Simulation summary

Q: What does HSE06 give for P on Si's site next to a vacancy of O in HfSiO4 (I41/amd) (in its lowest form at each charge) (remark: not checked against measurements)?
A: The (−/3−) defect level above the top of the valence band is 5.88 eV, the pressure coefficient of the (-1/-3) transition level relative to the valence band maximum is 24 meV/GPa and the ∂(E_CBM − ε(-1/-3))/∂P is 0 meV/GPa.

Task: estimate the r2SCAN on r2SCAN+rVV10 geometries result for intact adsorbed CF on clean Rh(111) surface (adsorbed at an areal density of 1.01/nm²).
Answer: surface work function in the presence of the adsorbate 5.28 eV

Q: What does DD-PBE0 on HSE06 geometries give for a Cr-for-Ga substitution in wurtzite GaN (P63mc, no. 186) (charge 0, spin 3/2, about C1 symmetry, nucleus: Ga with 4 N at 1.92 to 1.95 Å, 3.23 Å from the atom with the most spin)?
A: The ⁶⁹Ga quadrupole coupling constant is 3.15 MHz and the site spin magnetisation (Voronoi-cell integration) is 0.015 electrons.

Task: estimate the r2SCAN result for a vacancy–Ga defect pair (V_{O}–Ga_{Al}) in corundum (Al2O3) (charge state +2) (remark: such values missed their lab check).
Answer: ΔEB(O 1s) relative to the perfect crystal (initial state, mean of 2 atoms 2.0 Å from the defect centre, 3rd highest value among 3 kinds of site there) 1.23 eV, initial-state ΔEB(O 1s) w.r.t. perfect crystal (one atom at r = 2.0 Å from defect center, 2nd highest value of 3 site types at this r) 1.29 eV, initial-state O 1s core-level binding-energy shift relative to the perfect crystal (single atom 2.0 Å from the defect center, highest value among 3 inequivalent sites at that distance) 1.47 eV, initial-state O 1s core-level shift ΔEB with respect to the perfect crystal for the atom at 2.8 Å from the defect centre 1.12 eV, initial-state O 1s core-level shift ΔEB with respect to the perfect crystal for the atom at 2.9 Å from the defect centre 1.16 eV and initial-state O 1s ΔBE referenced to the defect-free host (1 atom, distance to defect center 3.2 Å, algebraic minimum over 2 nonequivalent sites at that distance) 0.92 eV